compound  space group  system  method  remark  result  experiment
In3SSeTe  Cm  sheet, 2-layer-thick film  HSE06  -  calculated smallest direct gap 1.740 eV  -
GeO2Sn  P4/nmm  neutral Ge antisite on the Sn site, 32-site supercell, all Δμ = 0 relative to the elemental phases  SevenNet-0 (machine-learned potential)  doubtful: it includes the strain energy of another functional's geometry  energy of formation 0.0 eV  -
CoNiPd  P-3m1  Zn-for-Co substitution, x_Zn = 12.5%  GGA-PBEsol  -  cell length a 2.596 angstrom; c lattice constant 12.42 angstrom; mean dopant–neighbour distance over the 12 closest atoms 2.578 angstrom; change in cell volume per atom 0.789 %  -
fcc cobalt (311) surface  -  13.8-Å-thick slab  RPBE  -  vacuum work function 4.3 eV  Co (fcc, Fm-3m): work function = 5 eV